CdI<sub>3</sub> [C2], +1.6% biaxial strain in the (100) plane
functional: PBEsol
calculated lowest direct band-gap energy E<sub>dir</sub>: 2.004 eV